Crystal, Symmetry, Case, Theory, Calculated Eg [eV]
BiEuO₉W₂, Pnma, at the r²SCAN equilibrium geometry, B3LYP, 2.89